## intermetallic CoPd (P-6m2)
MEAM (force field) results
mean atomic volume: 13.1 Å³/atom